We ran HSE06 ΔSCF on r2SCAN geometries on an O atom (of a hydroxyl; neighbours Ga at 2.05 Å (which has 3 O), Zn at 2.08 Å (4 O), Ga at 2.15 Å (5 O); H at 0.967 Å; 0.97 Å from the defect) at interstitial H (charge -1; as a hydroxyl; nearest metals Ga at 2.5 Å, Ga at 2.6 Å, Zn at 2.6 Å, Zn at 2.9 Å and Zn at 3.4 Å) in amorphous Ga-Zn oxide (Ga:Zn = 1:1) (remark: a learned potential made the glass; metals trap two of the electrons; includes a lasting rearrangement of the glass; without the cell's charged background, about 0.2 eV higher per unit of positive charge) and found that its O 1s core-level binding energy shift relative to the O average in the defect-free film is 1.23 eV.
When a defect pair of a Hf substitutional on Si and a F substitutional on O in α-quartz silicon(IV) oxide (overall spin moment 1 μB when the defect charge is 0, 0 μB when it is -1, metastable arrangement when it is 0) is calculated with HISS (remark: one charge is never the lowest (negative U); it has rearranged away from the named sites; one vibration describes it poorly; such barriers missed their lab check, and real ones can be far lower), the classical barrier for electron capture at charge state 0 (configuration-coordinate diagram) is 0.11 eV and the Marcus activation energy for electron capture by the defect in charge state 0 is 0.13 eV.
We ran r2SCAN on an O atom (bonded to 2 In and 2 Ga; 3.99 Å from the defect) at an O vacancy (charge 0; the missing O was bonded to 2 In and 2 Ga; nearest metals Ga at 1.7 Å, Ga at 1.8 Å, In at 2.0 Å, In at 2.4 Å and In at 3.5 Å) in amorphous indium gallium zinc oxide with an atomic ratio of In:Ga:Zn = 3:2:1 (remark: not checked against measurements; a learned potential made the glass; includes a lasting rearrangement of the glass; with the core hole its sign may differ) and found that its initial-state ΔBE(O 1s) vs. the O mean in the defect-free film is 0.72 eV and its initial-state O 1s core-level binding energy shift relative to the same atom in the defect-free structure is 0.37 eV.
When one adsorbed Ni atom on an Rh(111) substrate is calculated with transition-state theory on RPBE with PBEsol's prefactor (remark: the same calculation in r2SCAN+rVV10 missed its lab check on barriers; only a scale, as the barrier is under 3 kT), the hopping rate per path in the easiest direction at 400 °C is 2.1e+11 s⁻¹.
When gaseous IMe (name: 1,3-dimethylimidazol-2-ylidene) is calculated with binary-encounter-Bethe (BEB) theory on G0W0 levels//ωB97X-D3(BJ) (remark: not checked against measurements), the position of the maximum in the electron ionisation cross-section is 74 eV.
When an interstitial N2 molecule in amorphous In2O3 is calculated with HISS (remark: a learned potential made the glass; not checked against measurements; a lower hop is often missed; one hop doesn't show how mobile it is; the sites that gave a value needn't be typical), the standard deviation of the lowest single-hop N₂ migration barrier over void-adjacent sites in charge state 0 is 0.59 eV.
We ran HSE06 on a defect pair of a Si substitutional on Al and a Be substitutional on Al in wurtzite aluminium nitride (space group P6₃mc) (charge +1, spin 1/2, about Cs symmetry, nucleus: Al with 4 N at 1.87 to 1.90 Å, 1.89 Å from the atom with the most spin, mean of 2 alike) (remark: the isotropic part lacks core polarization) and found that its isotropic ²⁷Al HFCC is -27.3 MHz and its ²⁷Al anisotropic hyperfine constant b (A∥ = a + 2b) is 1.02 MHz.
When a defect pair of a Mn substitutional on Ga and a Cd substitutional on Ga in wurtzite gallium mononitride (space group P6₃mc) (charge 0, spin 3/2, about Cs symmetry, nucleus: Cd with 4 N at 2.16 to 2.26 Å, part of the defect, 3.21 Å from the atom with the most spin) is calculated with r2SCAN on HSE06 geometries, the spin density integrated over the atom's Voronoi cell is 0.003 electrons.
When polar orthorhombic Hf₀.₅Zr₀.₅O₂ (space group 29) with cation-site Zn at 3.12% and compensating O vacancies on 1.56% of the O sublattice ((001) thin film, +2% epitaxial strain, one Zr₁₆Hf₁₅ZnO₆₃ SQS supercell, lowest unconstrained path found for ferroelectric switching of 32 f.u.) is calculated with HSE06 on r2SCAN+rVV10 geometries, the calculated energy gap (at the transition state) is 5.15 eV.
When the recoil ejection of SiCl3 from the surface of chlorine-modified silicon (100) (starting surface: clean, p(2×2) asymmetric dimers, amount added: 13.5 atoms/nm²) (kick along the outward normal to the group SiCl3 as a whole, which has 1 Si-Si bond to the surface and whose Si lies 1.88 Å below the highest atom, 1.18 nm² cell at 0 K, one trajectory after a recoil of 3.445 eV, the departing fragment being the kicked atoms with any ligands that hung on them, less any that have broken away) is calculated with r2SCAN molecular dynamics (remark: may be off, as the trajectory didn't conserve energy well), the upward displacement of the departing fragment at t = 532.43 fs is 3.50 Å, the upward displacement of the departing fragment at t = 774.89 fs is 4.01 Å and the upward displacement of the departing fragment at t = 890.15 fs is 4.51 Å.
When an isolated W adatom on Ta(110) whose top layer contains Pt at a fraction of 1/4 is calculated with transition-state theory on r2SCAN+rVV10 (remark: not checked against measurements; the added element's arrangement is assumed; the prefactor is assumed, and may be tenfold off), the rate constant kex(25 °C) per path for exchange with a surface atom is 1.3e-08 s⁻¹, the rate constant kex(100 °C) per path for exchange with a surface atom is 0.00017 s⁻¹, the rate constant kex(250 °C) per path for exchange with a surface atom is 8.5 s⁻¹ and the rate constant kex(400 °C) per path for exchange with a surface atom is 3400 s⁻¹.
When cadmium(II) telluride (space group F4̄3m) (under hydrostatic tension) is calculated with r2SCAN (remark: not checked against measurements; approximate; only a few wavevectors were tested), the true stress at the onset of the first instability (elastic) is 6.10 GPa and the mean linear engineering strain at the first instability is 11.4 %.
When an isolated pair of neutral Ta and Pb atoms (lowest electronic state found, head-on collision, by centre-of-mass energy) is calculated with scalar-relativistic r2SCAN (remark: not checked against measurements), the turning-point distance for a collision energy of 300 eV is 1.030 Å, the turning-point distance for a collision energy of 1000 eV is 0.782 Å and the turning-point distance for a collision energy of 3000 eV is 0.590 Å.
When the reaction Ru(cymene)(chd)* → Ru(chd)* + cymene* on Ru(10-15) precovered with 0.6 cymene per nm² (1.69 nm² cell, chd: 1,3-cyclohexadiene, cymene: p-cymene) is calculated with harmonic transition-state theory on rev-vdW-DF2 (remark: this method missed its lab check on clean surfaces' barriers; the barrier may be far too high, as the path may not begin at the reactant's lowest pose; the search may have missed a lower arrangement of the layer; may be too fast, as any rise to the separated fragments isn't counted), the log10(reaction probability per collision from the gas) at 300 °C, site blocking by the layer ignored is 0.0.
We ran ωB97X-D3(BJ) on the post-reaction complex of the ligand exchange NbH₃Cl₂ + AlH₃ → NbH₄Cl + AlH₂Cl in the gas phase (calculated as a singlet) and found that its aluminum–chlorine distance for the bond that the reaction forms is 2.11 Å and its Mayer bond order of the new Al–Cl bond made by the reaction is 1.15.
We ran rev-vdW-DF2 on SiH3SiH2SiH2 adsorbed on Si-terminated tetragonal WSi2(112) precovered with 4.0 N(CH3)2 per nm² (1.24 nm² cell) (remark: this method missed its lab check on clean surfaces) and found that its formation energy relative to SiH₄(g) and H₂(g) is -0.42 eV and its weakening of adsorption relative to the clean surface (positive if weaker) is 0.65 eV.
When [In(C₃H₄N₂)₂(OH)(H₂O)₃]²⁺ in aqueous solution (octahedral, singlet, ligand bound by 2 ring N, protonated at ring N ×2; ligand, in any protonation state: imidazole) is calculated with ωB97M-V/SMD//B3LYP-D4 with no outer waters, the IAO charge on In is 1.55 e, the mean intrinsic atomic orbital charge per imidazole ligand is 0.30 e, the mean net charge per inner-sphere water molecule in the intrinsic atomic orbital basis is 0.16 e, the IAO partial charge of the OH ligand is -0.62 e and the net atomic charge of the most positive H from IAO population analysis is 0.437 e.
When a top Zr atom (originally bonded to 6 O) carrying 4 tfac (the surface has 4 H on its O atoms; tfac = trifluoroacetylacetonate) on bare monoclinic ZrO2(-111) (1.33 nm² cell) is calculated with r2SCAN+rVV10 (remark: a state may be metastable; crowded by its periodic images), the outward atomic displacement of Zr is 2.30 Å.
When the reaction CBr4(g) → CBr3* + Br* (dissociative adsorption; CBr3 goes to the Sb atom and Br to the In atom) at two bonded surface atoms (bare In and bare Sb) on clean InSb(110) (1.80 nm² cell) is calculated with transition-state theory on r2SCAN+rVV10 (remark: this method missed its lab check on barriers; its electronic state is in doubt), the log10 of the gas-surface reaction rate in s⁻¹ per free site at a reactant gas pressure of 1 Torr and 300 °C is 3.8, the log10 of the gas-surface reaction rate in s⁻¹ per free site at a reactant gas pressure of 1 Torr and 400 °C is 3.6, the log10 of the gas-surface reaction rate in s⁻¹ per free site at a reactant gas pressure of 1 Torr and 500 °C is 3.5, the lg(k/s⁻¹), intermediate → TS, at 300 °C is 7.4, the lg(k/s⁻¹), intermediate → TS, at 400 °C is 8.1 and the lg(k/s⁻¹), intermediate → TS, at 500 °C is 8.7.
We ran r2SCAN on ruthenium monosilicide (space group Pm3̄m) (stretched equally in all directions within (110), thickness unconstrained) (remark: run without spin, though a magnetic state lies lower at the highest stress) and found that its lowest normal-mode frequency of a small supercell at biaxial strain ε = 4% (centre-of-mass translations omitted, negative for an unstable mode) is 2.73 THz.
We ran rev-vdW-DF2 on the reaction cod* → cyclo[CH2CH2CHCHCH2CHCHCH]* + H* on Al/Cu-terminated θ-CuAl2(101) (cod: 1,5-cyclooctadiene) (remark: this method missed its lab check) and found that its forward activation barrier from the adsorbed reactant is 0.87 eV and its apparent activation barrier, referenced to the gas-phase reactant is 0.20 eV.
We ran HSE06 on a defect pair of a Sc substitutional on Zr and a Cl substitutional on O in monoclinic zirconium(IV) oxide (charge -1, spin 1/2, on the O site with 3 Zr at a mean 2.09 Å, about C1 symmetry, nucleus: Zr with 6 O at 2.11 to 2.28 Å and 1 Cl at 2.44 Å, with the most spin) (remark: hardly checked against measurements for such a metal; the orbital term is left out, and may be large; the isotropic part lacks core polarization) and found that its ⁹¹Zr anisotropic hyperfine coupling constant b (A∥ = a + 2b) is -10.8 MHz.
When the product complex of the gas-phase ligand exchange RuCl4 + AlI3 → RuCl3I + AlClI2 (singlet) is calculated with PW6B95-D3(BJ)//ωB97X-D3(BJ) (remark: not checked against measurements; a ground state's spin is unsure; spin-contaminated), the enthalpy minus the summed enthalpies of the isolated reactants, all at 298 K is -141.5 kJ/mol.
We ran RPBE on rescaled r2SCAN geometries on N bound to the Si vacancy in pentatitanium trisilicide (space group P6₃/mcm) (N at a site neighboring 4 Ti) (remark: not checked against measurements; a site further from the vacancy may bind it more) and found that its ZPE-uncorrected E_bind(N_i–vacancy) with attraction taken as positive is -0.91 eV and its vacancy trap binding energy for the nitrogen interstitial (attraction positive, r2SCAN ZPVE included) is -0.88 eV.